Simulation summary

B2 RuSc, (001) in-plane biaxial strain of -1.5%; CHGNet 0.3.0 (machine-learned potential); total energy per atom referenced to zero strain 2.841 meV atom⁻¹; ⟨σ∥⟩ (tension positive) -1.939 GPa
SnC₃ in P-4m2, uniaxially strained by -1.6% along [001]; DFT-PBE; total energy per atom referenced to zero strain 3.630 meV atom⁻¹; uniaxial stress (tension positive) -6.690 GPa
MoW₂S₅Se, 2D sheet, ε = +1% along the shortest lattice translation, zero transverse strain; GFN1-xTB (tight binding); total energy per atom referenced to zero strain 0.968 meV atom⁻¹; in-plane uniaxial stress (+ tensile, − compressive) 1.008 N/m
TiSi2O6 in C222, +3% biaxial strain in the (001) plane; PET-OMat-S+D3(BJ) (machine-learned potential); total energy per atom referenced to zero strain 9.167 meV atom⁻¹; ⟨σ∥⟩ (tension positive) 3.130 GPa
NbWSe₂Te₂ in P3m1, (0001) in-plane biaxial strain of -1.6%; rev-vdW-DF2; total energy per atom referenced to zero strain 6.677 meV atom⁻¹; ⟨σ∥⟩ (tension positive) -2.711 GPa
ordered In₀.₃₇₅Ga₀.₃₇₅Al₀.₂₅As in P3m1, (0001) in-plane biaxial strain of -1.2%; DFT-PBE; total energy per atom referenced to zero strain 3.042 meV atom⁻¹; ⟨σ∥⟩ (tension positive) -1.561 GPa
TiMoS4 in P-6m2, +1.5% biaxial strain in the (0001) plane; GFN1-xTB (tight binding) (remark: doubtful: it relaxed to a cell whose proportions differ from the given one's by over 8%); total energy per atom referenced to zero strain 4.747 meV atom⁻¹; ⟨σ∥⟩ (tension positive) 2.556 GPa
aluminium nitride in Fm-3m, under uniaxial strain of +2% in the [111] direction, other dimensions fixed; MEAM (force field); total energy per atom referenced to zero strain 6.568 meV atom⁻¹; uniaxial stress (tension positive) 12.07 GPa
Ga2TeSe in P3m1, +1.6% uniaxial strain along [11-20], other dimensions held; PBE+D3(BJ); total energy per atom referenced to zero strain 1.458 meV atom⁻¹; uniaxial stress (tension positive) 1.194 GPa
Ga₂InScO₆ in Cm, (001) in-plane biaxial strain of +1%; DFT-PBEsol; total energy per atom referenced to zero strain 1.572 meV atom⁻¹; ⟨σ∥⟩ (tension positive) 2.368 GPa
ScGaO3 in P63/mmc, -1% uniaxial strain along [0001]; MACE-MPA-0 (machine-learned potential); total energy per atom referenced to zero strain 0.575 meV atom⁻¹; uniaxial stress (tension positive) -1.620 GPa
RhCo4Ag in P-6, +3% biaxial strain in the (10-10) plane; MACE-MPA-0 (machine-learned potential); total energy per atom referenced to zero strain 17.81 meV atom⁻¹; ⟨σ∥⟩ (tension positive) 7.199 GPa
ZrNb2N3 in Immm, +2% biaxial strain in the (001) plane; PET-MAD-S 1.6 (machine-learned potential); total energy per atom referenced to zero strain 9.598 meV atom⁻¹; ⟨σ∥⟩ (tension positive) 6.602 GPa
TiTaC2 in R-3m, -1% uniaxial strain along [0001]; PET-OMat-S (machine-learned potential); total energy per atom referenced to zero strain 1.374 meV atom⁻¹; uniaxial stress (tension positive) -4.017 GPa
HInO₂ in Pmn2₁, (001) in-plane biaxial strain of -2.4%; DFT-PBE; total energy per atom referenced to zero strain 8.710 meV atom⁻¹; ⟨σ∥⟩ (tension positive) -5.476 GPa
CuPt-type In₀.₅Al₀.₅P, (0001) in-plane biaxial strain of -3.6%; PET-MAD-S 1.6 (machine-learned potential); total energy per atom referenced to zero strain 30.30 meV atom⁻¹; ⟨σ∥⟩ (tension positive) -6.171 GPa
Hf3NbN4 in R-3m, -3% biaxial strain in the (0001) plane; RPBE; total energy per atom referenced to zero strain 28.79 meV atom⁻¹; ⟨σ∥⟩ (tension positive) -13.50 GPa
Nb₂TaP₃ in Imm2, +2.25% [010]/[100] shear strain; PET-OMat-S (machine-learned potential); total energy per atom referenced to zero strain 4.649 meV atom⁻¹; shearing stress (τ) 4.034 GPa
HfCr₂CN₂ in I4/mmm, +6.75% [110]/[001] shear strain; MACE-MPA-0 (machine-learned potential) (remark: not the ground state); total energy per atom referenced to zero strain 6.692 meV atom⁻¹; shearing stress (τ) 4.223 GPa
Al₆TaTi in Cmmm, (001) in-plane biaxial strain of -3%; PET-MAD-S 1.6 (machine-learned potential); total energy per atom referenced to zero strain 27.41 meV atom⁻¹; ⟨σ∥⟩ (tension positive) -10.20 GPa
ZrSi₂N₄ in Pm, uniaxially strained by -3.6% along [010]; PET-OMat-S (machine-learned potential); total energy per atom referenced to zero strain 17.60 meV atom⁻¹; uniaxial stress (tension positive) -12.75 GPa
Ge₅Si in Imm2, ε_biax = +1% in the (001) plane, all other strains zero; optB88-vdW; total energy per atom referenced to zero strain 2.010 meV atom⁻¹; ⟨σ∥⟩ (tension positive) 1.384 GPa
Ga₂InAs₂Sb in P3m1, uniaxially strained by +1.2% along [1-100]; PBE+D3(BJ); total energy per atom referenced to zero strain 0.901 meV atom⁻¹; uniaxial stress (tension positive) 0.875 GPa
2H-elemental silicon, (0001) in-plane biaxial strain of +3%; DFT-PBEsol; total energy per atom referenced to zero strain 24.02 meV atom⁻¹; ⟨σ∥⟩ (tension positive) 6.115 GPa
ordered Sn₀.₂₅Ge₀.₇₅ in P-6m2, ε_biax = +2% in the (0001) plane, all other strains zero; GFN1-xTB (tight binding); total energy per atom referenced to zero strain 9.254 meV atom⁻¹; ⟨σ∥⟩ (tension positive) 2.619 GPa
potassium hexafluorotitanate(IV) in P-3m1, +4.5% [11-20]/[1-100] shear strain; DFT-PBE; total energy per atom referenced to zero strain 1.611 meV atom⁻¹; shearing stress (τ) 0.740 GPa
Ba2GaTaO6 in P4/mmm, +2.4% biaxial strain in the (100) plane, other dimensions held; MACE-MPA-0 (machine-learned potential); total energy per atom referenced to zero strain 14.71 meV atom⁻¹; ⟨σ∥⟩ (tension positive) 6.645 GPa
ordered Si₀.₅Sn₀.₅ in Cm, uniaxially strained by -1% along [010]; GFN1-xTB (tight binding); total energy per atom referenced to zero strain 0.716 meV atom⁻¹; uniaxial stress (tension positive) -0.673 GPa
hexagonal indium zinc sulfide in P6₃mc, uniaxially strained by -3% along [1-100]; PET-OMat-S+D3(BJ) (machine-learned potential); total energy per atom referenced to zero strain 4.728 meV atom⁻¹; uniaxial stress (tension positive) -2.197 GPa
Ga₂InSb₃ in Imm2, (001) in-plane biaxial strain of +2%; DFT-PBEsol; total energy per atom referenced to zero strain 4.992 meV atom⁻¹; ⟨σ∥⟩ (tension positive) 1.341 GPa
KYAg8 in C2/m, -4.5% biaxial strain in the (001) plane, other dimensions held; DFT-PBE (remark: doubtful); total energy per atom referenced to zero strain 41.71 meV atom⁻¹
CdZn5S4Se2 in P3m1, +1.6% uniaxial strain along [1-100], other dimensions held; MACE-MPA-0+D3(BJ) (machine-learned potential); total energy per atom referenced to zero strain 1.780 meV atom⁻¹; uniaxial stress (tension positive) 1.627 GPa